crystal & case & functional & result \\
\hline
gaseous AuMe3(PH3) & - & PBE0-D3(BJ) & r$_{min}$(Au–C), centre to ligand 2.054 Å; r$_{max}$(Au–C), central atom to ligand 2.118 Å; d(Au-P), centre to ligand 2.320 Å; IAO atomic charge at the Au center 0.92 e; net Bader charge on the Au center 0.33 e \\
gaseous AuMe3(PMe3) & name: trimethyl(trimethylphosphine)gold & ωB97X-D3(BJ) & shortest Au–C bond length (central atom to ligand) 2.066 Å; max. central atom-ligand distance d(Au-C) 2.112 Å; internuclear separation R(Au–P) 2.322 Å; smallest C–Au–C bond angle 88 degrees; ∠(C–Au–C)_max 177 degrees; C-Au-P bond angle (min.) 90 degrees \\
gaseous AuMe3(NH3) & - & PBE0-D3(BJ) & r$_{min}$(Au–C), centre to ligand 2.020 Å; r$_{max}$(Au–C), central atom to ligand 2.099 Å; d(Au-N), centre to ligand 2.175 Å; IAO atomic charge at the Au center 0.97 e; net Bader charge on the Au center 0.49 e \\
gaseous AuMe(C2H4) & name: (ethylene)(methyl)gold & ωB97X-D3(BJ) & shortest Au–C bond length (central atom to ligand) 2.053 Å; max. central atom-ligand distance d(Au-C) 2.242 Å; C-Au-C2H4 angle 180 degrees \\